First-principles data

PET-OMat-S (machine-learned potential) gives ordered Sc0.25Ga0.5Al0.25N (#111) a formation enthalpy of -0.96 eV atom⁻¹. r2SCAN meta-GGA gives CaHfSb2 (#160) a formation enthalpy of -0.85 eV atom⁻¹. MACE-MPA-0 (machine-learned potential) gives ordered CdSn0.5Si0.5Bi2 (#121) a formation enthalpy of 0.17 eV atom⁻¹. HSE06 hybrid DFT predicts that Au5SiP (P4/mmm) (remark: doubtful: it includes the strain energy of another functional's geometry) has a formation enthalpy of 0.24 eV atom⁻¹. r2SCAN+rVV10 predicts that Ti2Ru3In (P4/mmm) has a formation enthalpy of -0.62 eV atom⁻¹. r2SCAN meta-GGA predicts that SrNiCuAl (R3m) has a formation enthalpy of -0.30 eV atom⁻¹. PET-OMat-S (machine-learned potential) gives RhAl7 (P4/mmm) a formation enthalpy of -0.24 eV atom⁻¹. WC gives ZnCd5S4Te2 (#1) (remark: doubtful: it includes the strain energy of another functional's geometry) a formation enthalpy of -0.53 eV atom⁻¹. r2SCAN meta-GGA gives ordered AlP0.5As0.375Sb0.125 (#156) a formation enthalpy of -0.60 eV atom⁻¹. r2SCAN meta-GGA predicts that BaZnO2 (#63) has a formation enthalpy of -2.29 eV atom⁻¹. r2SCAN+D3(BJ) gives Cd2SrWO6 (#12) a formation enthalpy of -2.10 eV atom⁻¹. GGA-PBEsol gives Sn2Cd3S2Te3 (#166) a formation enthalpy of -0.35 eV atom⁻¹.